DFT-r2SCAN run on hexagonal Mn5Si3(10-10) finished: surface energy = 2.07 J/m²
DFT-r2SCAN run on ordered Ba3Sr1.5Ca0.5Ge2N6(010) [P1] finished: surface energy = 0.72 J/m²
r²SCAN+rVV10 run on Be2(NH3)B2N2F4(0001) [R3] (remark: may be polar) finished: surface energy = 0.19 J/m²
DFT-r2SCAN run on LiGaP2S6(0001) [R3] finished: surface energy = 0.03 J/m²
DFT-r2SCAN run on ReSi [P-6m2], (10-11) surface finished: surface energy = 2.57 J/m²
DFT-r2SCAN run on Ba3Pd2 [P-3m1], (01-13) surface finished: surface energy = 0.37 J/m²
DFT-r2SCAN run on Sc2NbC3(141) [Immm] finished: surface energy = 1.56 J/m²
DFT-r2SCAN run on RbAuZn2(01-15) [R3m] finished: surface energy = 0.55 J/m²
r²SCAN+rVV10 run on ZnIn2Ga2As4Te(11-23) [R3m] finished: surface energy = 0.74 J/m²
DFT-r2SCAN run on Bi3S4Cl(101) [P2_1/m] finished: surface energy = 0.16 J/m²
DFT-r2SCAN run on hexagonal Pd2Ge(30-32) [P-62m] finished: surface energy = 1.33 J/m²
r²SCAN+rVV10 run on Cu2ZnGaSi2P3S3(11-20) [P3_1] (remark: may be polar) finished: surface energy = 0.99 J/m²